{"formula": "Ba2GaSnS5", "sg": "Cmc21", "xc": "r2SCAN+rVV10", "plasma energy ħω_p [eV]": 1.55, "root mean square (RMS) electron velocity on the Fermi surface [×10⁵ m/s]": 2.70, "electrical resistivity times electron MFP [×10⁻¹⁶ Ω m²]": 61.1, "minimum plasma frequency [eV]": 1.13, "maximum Drude plasma frequency [eV]": 1.99, "ρ × λ (best axis) [×10⁻¹⁶ Ω m²]": 47.0}
{"formula": "orthorhombic AuSc2Se", "sg": "No. 63", "xc": "DFT-r2SCAN", "plasma energy ħω_p [eV]": 3.18, "root mean square (RMS) electron velocity on the Fermi surface [×10⁵ m/s]": 4.10, "electrical resistivity times electron MFP [×10⁻¹⁶ Ω m²]": 21.3, "minimum plasma frequency [eV]": 1.41, "maximum Drude plasma frequency [eV]": 4.41, "ρ × λ (best axis) [×10⁻¹⁶ Ω m²]": 11.2}
{"formula": "hexagonal AlCuZr", "sg": "No. 189", "xc": "DFT-r2SCAN", "plasma energy ħω_p [eV]": 1.88, "root mean square (RMS) electron velocity on the Fermi surface [×10⁵ m/s]": 2.47, "electrical resistivity times electron MFP [×10⁻¹⁶ Ω m²]": 36.4, "minimum plasma frequency [eV]": 1.87, "maximum Drude plasma frequency [eV]": 1.88, "ρ × λ (best axis) [×10⁻¹⁶ Ω m²]": 35.9}
{"formula": "orthorhombic GaInSc2", "sg": "No. 51", "xc": "DFT-r2SCAN", "plasma energy ħω_p [eV]": 2.07, "root mean square (RMS) electron velocity on the Fermi surface [×10⁵ m/s]": 2.84, "electrical resistivity times electron MFP [×10⁻¹⁶ Ω m²]": 36.8, "minimum plasma frequency [eV]": 1.71, "maximum Drude plasma frequency [eV]": 2.30, "ρ × λ (best axis) [×10⁻¹⁶ Ω m²]": 31.4}
{"formula": "monoclinic Cr4Nb2Ge3C3", "sg": "No. 15", "xc": "DFT-r2SCAN", "plasma energy ħω_p [eV]": 1.63, "root mean square (RMS) electron velocity on the Fermi surface [×10⁵ m/s]": 1.54, "electrical resistivity times electron MFP [×10⁻¹⁶ Ω m²]": 31.5, "minimum plasma frequency [eV]": 1.58, "maximum Drude plasma frequency [eV]": 1.71, "ρ × λ (best axis) [×10⁻¹⁶ Ω m²]": 29.8}
{"formula": "tetragonal Ag5MgCa2", "sg": "No. 139", "xc": "DFT-r2SCAN", "plasma energy ħω_p [eV]": 5.70, "root mean square (RMS) electron velocity on the Fermi surface [×10⁵ m/s]": 8.91, "electrical resistivity times electron MFP [×10⁻¹⁶ Ω m²]": 14.1, "minimum plasma frequency [eV]": 5.58, "maximum Drude plasma frequency [eV]": 5.93, "ρ × λ (best axis) [×10⁻¹⁶ Ω m²]": 13.2}
{"formula": "monoclinic ZnY4Se2S", "sg": "No. 10", "xc": "DFT-r2SCAN", "plasma energy ħω_p [eV]": 2.73, "root mean square (RMS) electron velocity on the Fermi surface [×10⁵ m/s]": 4.57, "electrical resistivity times electron MFP [×10⁻¹⁶ Ω m²]": 31.7, "minimum plasma frequency [eV]": 2.46, "maximum Drude plasma frequency [eV]": 3.04, "ρ × λ (best axis) [×10⁻¹⁶ Ω m²]": 26.9}
{"formula": "tetragonal Pd5Ti3", "sg": "No. 123", "xc": "DFT-r2SCAN", "plasma energy ħω_p [eV]": 3.67, "root mean square (RMS) electron velocity on the Fermi surface [×10⁵ m/s]": 3.74, "electrical resistivity times electron MFP [×10⁻¹⁶ Ω m²]": 14.4, "minimum plasma frequency [eV]": 2.51, "maximum Drude plasma frequency [eV]": 4.13, "ρ × λ (best axis) [×10⁻¹⁶ Ω m²]": 11.3}
{"formula": "monoclinic PtBa2Ge", "sg": "No. 11", "xc": "DFT-r2SCAN", "plasma energy ħω_p [eV]": 1.06, "root mean square (RMS) electron velocity on the Fermi surface [×10⁵ m/s]": 2.61, "electrical resistivity times electron MFP [×10⁻¹⁶ Ω m²]": 133, "minimum plasma frequency [eV]": 0.61, "maximum Drude plasma frequency [eV]": 1.54, "ρ × λ (best axis) [×10⁻¹⁶ Ω m²]": 69.2}
{"formula": "tetragonal Ga3Pt4ZrSr2", "sg": "No. 115", "xc": "DFT-r2SCAN", "plasma energy ħω_p [eV]": 3.09, "root mean square (RMS) electron velocity on the Fermi surface [×10⁵ m/s]": 3.22, "electrical resistivity times electron MFP [×10⁻¹⁶ Ω m²]": 18.5, "minimum plasma frequency [eV]": 1.54, "maximum Drude plasma frequency [eV]": 3.62, "ρ × λ (best axis) [×10⁻¹⁶ Ω m²]": 13.3}
{"formula": "tetragonal GaZn4Ag3", "sg": "No. 123", "xc": "DFT-r2SCAN", "plasma energy ħω_p [eV]": 8.49, "root mean square (RMS) electron velocity on the Fermi surface [×10⁵ m/s]": 12.0, "electrical resistivity times electron MFP [×10⁻¹⁶ Ω m²]": 9.02, "minimum plasma frequency [eV]": 8.25, "maximum Drude plasma frequency [eV]": 8.61, "ρ × λ (best axis) [×10⁻¹⁶ Ω m²]": 8.62}
{"formula": "tetragonal Ir12FeCr3", "sg": "No. 123", "xc": "DFT-r2SCAN", "plasma energy ħω_p [eV]": 5.36, "root mean square (RMS) electron velocity on the Fermi surface [×10⁵ m/s]": 4.28, "electrical resistivity times electron MFP [×10⁻¹⁶ Ω m²]": 8.33, "minimum plasma frequency [eV]": 4.43, "maximum Drude plasma frequency [eV]": 5.77, "ρ × λ (best axis) [×10⁻¹⁶ Ω m²]": 7.20}
{"formula": "rhombohedral Cr3LiCl8", "sg": "No. 166", "xc": "r2SCAN+U+rVV10", "plasma energy ħω_p [eV]": 0.82, "root mean square (RMS) electron velocity on the Fermi surface [×10⁵ m/s]": 0.78, "electrical resistivity times electron MFP [×10⁻¹⁶ Ω m²]": 61.4, "minimum plasma frequency [eV]": 0.50, "maximum Drude plasma frequency [eV]": 0.94, "ρ × λ (best axis) [×10⁻¹⁶ Ω m²]": 47.5}
{"formula": "monoclinic GaAg6Mg3", "sg": "No. 11", "xc": "DFT-r2SCAN", "plasma energy ħω_p [eV]": 6.11, "root mean square (RMS) electron velocity on the Fermi surface [×10⁵ m/s]": 9.80, "electrical resistivity times electron MFP [×10⁻¹⁶ Ω m²]": 13.7, "minimum plasma frequency [eV]": 5.35, "maximum Drude plasma frequency [eV]": 7.06, "ρ × λ (best axis) [×10⁻¹⁶ Ω m²]": 10.4}
{"formula": "monoclinic AlZn2Au7", "sg": "No. 15", "xc": "DFT-r2SCAN", "plasma energy ħω_p [eV]": 5.98, "root mean square (RMS) electron velocity on the Fermi surface [×10⁵ m/s]": 9.19, "electrical resistivity times electron MFP [×10⁻¹⁶ Ω m²]": 13.5, "minimum plasma frequency [eV]": 5.72, "maximum Drude plasma frequency [eV]": 6.47, "ρ × λ (best axis) [×10⁻¹⁶ Ω m²]": 12.0}
{"formula": "tetragonal SnCrSeF2", "sg": "No. 123", "xc": "DFT-r2SCAN", "plasma energy ħω_p [eV]": 1.85, "root mean square (RMS) electron velocity on the Fermi surface [×10⁵ m/s]": 3.68, "electrical resistivity times electron MFP [×10⁻¹⁶ Ω m²]": 57.3, "minimum plasma frequency [eV]": 1.77, "maximum Drude plasma frequency [eV]": 1.99, "ρ × λ (best axis) [×10⁻¹⁶ Ω m²]": 50.6}
{"formula": "tetragonal Al2InCa5", "sg": "No. 140", "xc": "DFT-r2SCAN", "plasma energy ħω_p [eV]": 2.30, "root mean square (RMS) electron velocity on the Fermi surface [×10⁵ m/s]": 3.40, "electrical resistivity times electron MFP [×10⁻¹⁶ Ω m²]": 34.5, "minimum plasma frequency [eV]": 2.03, "maximum Drude plasma frequency [eV]": 2.75, "ρ × λ (best axis) [×10⁻¹⁶ Ω m²]": 26.1}
{"formula": "orthorhombic Ir3LaSi2", "sg": "No. 74", "xc": "DFT-r2SCAN", "plasma energy ħω_p [eV]": 3.36, "root mean square (RMS) electron velocity on the Fermi surface [×10⁵ m/s]": 5.92, "electrical resistivity times electron MFP [×10⁻¹⁶ Ω m²]": 27.6, "minimum plasma frequency [eV]": 2.45, "maximum Drude plasma frequency [eV]": 4.66, "ρ × λ (best axis) [×10⁻¹⁶ Ω m²]": 16.6}
{"formula": "tetragonal Au2Mg4Sr", "sg": "No. 136", "xc": "DFT-r2SCAN", "plasma energy ħω_p [eV]": 4.71, "root mean square (RMS) electron velocity on the Fermi surface [×10⁵ m/s]": 7.19, "electrical resistivity times electron MFP [×10⁻¹⁶ Ω m²]": 16.9, "minimum plasma frequency [eV]": 4.25, "maximum Drude plasma frequency [eV]": 5.53, "ρ × λ (best axis) [×10⁻¹⁶ Ω m²]": 13.2}
{"formula": "tetragonal TiZr2Hf", "sg": "No. 119", "xc": "DFT-r2SCAN", "plasma energy ħω_p [eV]": 4.64, "root mean square (RMS) electron velocity on the Fermi surface [×10⁵ m/s]": 3.64, "electrical resistivity times electron MFP [×10⁻¹⁶ Ω m²]": 8.84, "minimum plasma frequency [eV]": 4.54, "maximum Drude plasma frequency [eV]": 4.83, "ρ × λ (best axis) [×10⁻¹⁶ Ω m²]": 8.72}
{"formula": "rhombohedral Zn2Mg2SrSi2", "sg": "No. 166", "xc": "DFT-r2SCAN", "plasma energy ħω_p [eV]": 4.94, "root mean square (RMS) electron velocity on the Fermi surface [×10⁵ m/s]": 8.91, "electrical resistivity times electron MFP [×10⁻¹⁶ Ω m²]": 18.8, "minimum plasma frequency [eV]": 2.29, "maximum Drude plasma frequency [eV]": 5.83, "ρ × λ (best axis) [×10⁻¹⁶ Ω m²]": 13.7}
{"formula": "SnMoO2", "sg": "P2/c", "xc": "r2SCAN+U", "plasma energy ħω_p [eV]": 5.70, "root mean square (RMS) electron velocity on the Fermi surface [×10⁵ m/s]": 12.9, "electrical resistivity times electron MFP [×10⁻¹⁶ Ω m²]": 19.6, "minimum plasma frequency [eV]": 0.45, "maximum Drude plasma frequency [eV]": 7.07, "ρ × λ (best axis) [×10⁻¹⁶ Ω m²]": 12.8}
{"formula": "orthorhombic Al5Co6Ge", "sg": "No. 65", "xc": "DFT-r2SCAN", "plasma energy ħω_p [eV]": 4.10, "root mean square (RMS) electron velocity on the Fermi surface [×10⁵ m/s]": 5.69, "electrical resistivity times electron MFP [×10⁻¹⁶ Ω m²]": 17.5, "minimum plasma frequency [eV]": 3.88, "maximum Drude plasma frequency [eV]": 4.43, "ρ × λ (best axis) [×10⁻¹⁶ Ω m²]": 14.5}
{"formula": "V5CoIr4", "sg": "P4/mmm", "xc": "DFT-r2SCAN", "plasma energy ħω_p [eV]": 5.06, "root mean square (RMS) electron velocity on the Fermi surface [×10⁵ m/s]": 3.70, "electrical resistivity times electron MFP [×10⁻¹⁶ Ω m²]": 8.06, "minimum plasma frequency [eV]": 2.69, "maximum Drude plasma frequency [eV]": 5.89, "ρ × λ (best axis) [×10⁻¹⁶ Ω m²]": 5.87}
{"formula": "MgNi4Si6", "sg": "I-42m", "xc": "DFT-r2SCAN", "plasma energy ħω_p [eV]": 4.27, "root mean square (RMS) electron velocity on the Fermi surface [×10⁵ m/s]": 5.41, "electrical resistivity times electron MFP [×10⁻¹⁶ Ω m²]": 15.6, "minimum plasma frequency [eV]": 3.11, "maximum Drude plasma frequency [eV]": 4.75, "ρ × λ (best axis) [×10⁻¹⁶ Ω m²]": 12.7}
{"formula": "monoclinic AlNb4Ta5", "sg": "No. 12", "xc": "DFT-r2SCAN", "plasma energy ħω_p [eV]": 3.22, "root mean square (RMS) electron velocity on the Fermi surface [×10⁵ m/s]": 2.74, "electrical resistivity times electron MFP [×10⁻¹⁶ Ω m²]": 14.6, "minimum plasma frequency [eV]": 2.84, "maximum Drude plasma frequency [eV]": 3.65, "ρ × λ (best axis) [×10⁻¹⁶ Ω m²]": 11.7}
{"formula": "trigonal PdFe2Sr3O9", "sg": "No. 164", "xc": "r2SCAN+U", "plasma energy ħω_p [eV]": 1.84, "root mean square (RMS) electron velocity on the Fermi surface [×10⁵ m/s]": 2.16, "electrical resistivity times electron MFP [×10⁻¹⁶ Ω m²]": 46.6, "minimum plasma frequency [eV]": 1.72, "maximum Drude plasma frequency [eV]": 1.89, "ρ × λ (best axis) [×10⁻¹⁶ Ω m²]": 44.9}
{"formula": "ZrNi6In", "sg": "P4/mmm", "xc": "DFT-r2SCAN", "plasma energy ħω_p [eV]": 2.87, "root mean square (RMS) electron velocity on the Fermi surface [×10⁵ m/s]": 2.63, "electrical resistivity times electron MFP [×10⁻¹⁶ Ω m²]": 20.1, "minimum plasma frequency [eV]": 2.60, "maximum Drude plasma frequency [eV]": 2.99, "ρ × λ (best axis) [×10⁻¹⁶ Ω m²]": 19.0}
{"formula": "trigonal Ag4La2Ca3", "sg": "No. 164", "xc": "DFT-r2SCAN", "plasma energy ħω_p [eV]": 2.94, "root mean square (RMS) electron velocity on the Fermi surface [×10⁵ m/s]": 3.59, "electrical resistivity times electron MFP [×10⁻¹⁶ Ω m²]": 22.1, "minimum plasma frequency [eV]": 2.75, "maximum Drude plasma frequency [eV]": 3.04, "ρ × λ (best axis) [×10⁻¹⁶ Ω m²]": 21.0}
{"formula": "tetragonal Bi2RuLa4", "sg": "No. 139", "xc": "r2SCAN+rVV10", "plasma energy ħω_p [eV]": 2.92, "root mean square (RMS) electron velocity on the Fermi surface [×10⁵ m/s]": 3.82, "electrical resistivity times electron MFP [×10⁻¹⁶ Ω m²]": 24.3, "minimum plasma frequency [eV]": 2.42, "maximum Drude plasma frequency [eV]": 3.13, "ρ × λ (best axis) [×10⁻¹⁶ Ω m²]": 20.8}
{"formula": "monoclinic RhCe4Br5", "sg": "No. 12", "xc": "r2SCAN+U", "plasma energy ħω_p [eV]": 1.51, "root mean square (RMS) electron velocity on the Fermi surface [×10⁵ m/s]": 3.20, "electrical resistivity times electron MFP [×10⁻¹⁶ Ω m²]": 78.1, "minimum plasma frequency [eV]": 0.77, "maximum Drude plasma frequency [eV]": 2.30, "ρ × λ (best axis) [×10⁻¹⁶ Ω m²]": 39.2}
{"formula": "Au2Zn2Al", "sg": "Pmmn", "xc": "DFT-r2SCAN", "plasma energy ħω_p [eV]": 7.69, "root mean square (RMS) electron velocity on the Fermi surface [×10⁵ m/s]": 11.7, "electrical resistivity times electron MFP [×10⁻¹⁶ Ω m²]": 10.1, "minimum plasma frequency [eV]": 6.22, "maximum Drude plasma frequency [eV]": 8.40, "ρ × λ (best axis) [×10⁻¹⁶ Ω m²]": 8.52}